compound	symmetry	functional	remark	ΔH_mix relative to RuCo₂NiSi₈ (Cmmm) and RuIr₂NiSi₈ (Cmmm) [meV atom⁻¹]
RuCoIrNiSi8	P2/m	DFT-r2SCAN	doubtful: the cell and its end members may not have kept one structure	7.631